Relaxed structures from a DFT study of La on Hf's site next to La on Zr's site in HfZrO4 (Pc); polar orthorhombic phase, Hf and Zr in alternate (001) planes

They can include metastable forms, forms that only their symmetry keeps from distorting, and reference structures, such as a clean host or a free molecule. Many lattices were held, and may come from another functional. Learned potentials proposed many of the starting structures, and made any amorphous part.

A supercell with the defect (23 Hf, 2 La, 96 O and 23 Zr atoms), relaxed in r2SCAN:
144
Lattice="-5.2731 -10.1022 5.0861 -5.25 5.0511 -10.1482 5.2808 -5.0511 -10.1641" pbc="T T T"
Zr -0.127 -1.224 -17.745
O -1.329 -4.871 -16.482
O -1.37 0.203 -16.449
O -3.315 -2.935 -15.867
O -0.672 -2.192 -15.893
Hf 0.241 -3.87 -15.238
Hf -2.426 -1.197 -15.248
Hf -2.448 -5.935 -15.07
O -3.817 -0.309 -13.991
O -1.197 0.186 -13.959
O -3.87 -5.173 -13.887
O -1.185 -4.784 -13.937
O -1.927 -7.159 -13.402
O -4.595 -2.894 -13.358
O 0.71 -2.885 -13.431
O -1.928 -2.146 -13.389
O -4.437 -7.84 -13.189
Zr -0.141 -6.263 -12.664
Zr 2.468 -3.889 -12.706
Zr -0.13 -1.183 -12.701
Zr -2.76 1.14 -12.73
Zr -2.746 -8.914 -12.633
Zr -5.442 -6.193 -12.637
Zr -2.785 -3.788 -12.607
O -4.021 -10.308 -11.368
O -1.377 -9.936 -11.402
O -4.046 -5.232 -11.359
O 1.15 -5.222 -11.399
O -1.431 -4.868 -11.402
O 3.65 -4.937 -11.386
O -3.985 -0.181 -11.414
O -1.366 0.207 -11.4
O 1.912 -2.828 -10.87
O -5.969 -2.169 -10.88
O -0.733 -2.197 -10.894
O -3.421 2.29 -10.942
O -0.726 -7.255 -10.849
O -5.973 -7.241 -10.85
O -3.349 -2.839 -10.824
O -3.302 -7.958 -10.747
Hf -5.079 -8.947 -10.153
Hf 0.186 -8.941 -10.168
Hf 0.173 -3.862 -10.161
Hf -2.416 -1.147 -10.16
Hf -2.457 -11.275 -10.137
Hf 2.74 -6.262 -10.091
Hf -2.458 -6.217 -10.138
Hf -5.083 -3.847 -10.149
Hf -5.053 1.178 -10.124
O -3.85 -10.314 -8.874
O -1.232 -9.88 -8.916
O -3.825 -5.225 -8.867
O 1.367 -5.244 -8.884
O -6.403 -4.9 -8.912
O -1.216 -4.846 -8.899
O -3.83 -0.203 -8.894
O -6.471 0.206 -8.89
O -1.198 0.18 -8.896
O 3.953 -4.98 -8.777
O 0.711 -2.881 -8.352
O -7.123 -2.154 -8.421
O -1.934 -2.167 -8.354
O -1.936 -12.246 -8.333
O -4.588 -7.971 -8.318
O 0.686 -7.953 -8.342
O -7.211 -7.203 -8.33
O -1.948 -7.184 -8.297
O -4.573 -2.872 -8.341
O -4.565 2.101 -8.268
O 3.263 -7.241 -8.19
Zr -0.175 -11.249 -7.664
Zr -7.881 -3.917 -7.736
Zr -5.388 -1.131 -7.695
Zr -2.792 -8.91 -7.634
Zr 2.466 -8.947 -7.596
Zr -5.373 -6.261 -7.612
Zr -0.16 -6.228 -7.638
Zr -2.777 -3.86 -7.619
Zr 2.482 -3.891 -7.631
Zr -0.144 -1.19 -7.611
Zr -2.754 1.176 -7.598
O -1.396 -9.771 -6.351
O 1.262 -5.28 -6.357
O -6.476 -4.87 -6.368
O -1.391 -4.855 -6.357
O -4.028 -10.287 -6.332
O 1.249 -10.334 -6.288
O -3.94 -5.305 -6.329
O -8.944 -5.039 -6.292
O -4.044 -0.226 -6.329
O -1.389 0.172 -6.349
O -0.746 -12.044 -5.876
O 1.903 -2.852 -5.857
O -7.692 -2.696 -5.881
O -3.35 -7.925 -5.769
O -5.984 -7.252 -5.772
O -0.673 -7.199 -5.759
O -3.509 -2.813 -5.829
O -6.237 -2.342 -5.798
O -0.758 -2.231 -5.807
O -3.324 2.168 -5.773
Hf -2.471 -11.22 -5.108
Hf -5.081 -8.93 -5.071
Hf 0.14 -8.909 -5.058
Hf -2.416 -6.252 -5.089
Hf -7.676 -6.181 -5.074
Hf -5.011 -4.025 -5.052
Hf 0.188 -3.928 -5.126
Hf -2.454 -1.174 -5.072
La 0.078 -13.891 -5.018
O -1.306 0.289 -3.868
O -3.847 -10.296 -3.799
O -1.244 -9.9 -3.806
O -3.849 -5.287 -3.817
O -6.472 -4.872 -3.799
O -1.216 -4.887 -3.844
O -3.884 -0.233 -3.803
O -9.047 -5.317 -3.685
O -1.857 -12.343 -3.36
O 0.774 -3.088 -3.384
O -2.027 -2.261 -3.368
O -7.187 -7.256 -3.251
O -1.949 -7.216 -3.253
O -4.627 -2.927 -3.266
O -4.584 -7.947 -3.248
Zr -0.148 -6.208 -2.556
Zr -2.806 -3.884 -2.553
Zr -2.812 -8.905 -2.527
Zr -5.432 -6.267 -2.505
La -0.033 -1.243 -2.446
O -4.068 -10.285 -1.261
O -4.041 -5.255 -1.258
O -1.384 -4.821 -1.27
O -1.436 -9.904 -1.246
O -3.37 -7.887 -0.702
O -5.985 -7.241 -0.672
O -3.397 -2.862 -0.748
O -0.791 -2.205 -0.389
Hf -2.46 -11.31 -0.021
Hf -5.101 -8.932 0.037
Hf -2.45 -6.206 -0.034
O -3.741 -10.193 1.164
O -3.848 -5.245 1.259
O -4.526 -7.946 1.955
